First-principles data

Compound; Space group; Theory; Offset of the lowest direct gap above the band gap calculated with DD-RSH-CAM [eV]
ordered Ga0.25Al0.75N; Pm; DD-RSH-CAM with spin-orbit coupling; 0.00
SrCa2O3; P-3m1; DD-RSH-CAM with spin-orbit coupling; 0.31